Computed values

formula	system	functional	remark	Rice-Wang change in work of separation per solute atom, solute at its most stable site on either fracture surface (negative if embrittling) [eV]
(11-22) twin boundary in WC-type TaN with interstitial O	one solute atom per 0.84 nm²	RPBE	not checked against measurements	-1.66
Zn at the Σ9 (111)/(-1-15)[1-10] asymmetric tilt grain boundary in fcc Cu	one solute atom per 1.00 nm²	RPBE	only its sign in r2SCAN was checked against measurements	-0.14